Simulation summary

Compound, Space group, System, Functional, Remark, Enthalpy of formation [eV per atom]
Ag2B2S3Se, P1, P1 order with 42% unlike pairs, HSE06, -, -0.3
Pb2AlGaSn2H2, #156, -, LDA, doubtful: it includes the strain energy of another functional's geometry, 0.1